Computed values

Fe2Ru4InGa [P4/mmm] / LDA / net magnetization 0.75 μB per atom
ZrTiS4 [P2/m], biaxial ε∥ = +3%, (100) plane / M08-SO / theoretical minimum vertical band gap 3.899 eV
Ag2CuSn [P3m1] / PET-OMat-S (machine-learned potential) / bulk modulus 75 GPa
Pb5MgSeTe5 [P3m1] / PET-OMAD-S (machine-learned potential) / mean atomic volume 31.2 Å3/atom
MoCu2Co [Cmcm] / MACE-MPA-0 (machine-learned potential) / bulk modulus 193 GPa
Hf3In2 [R-3m] / LDA / mean atomic volume 20.4 Å3/atom
K2InH5 [P4/mmm] / HSE06 / bulk modulus 17 GPa
W2CoPtNi2 [P4mm] / PBEsol / formation energy per atom 0.00 eV per atom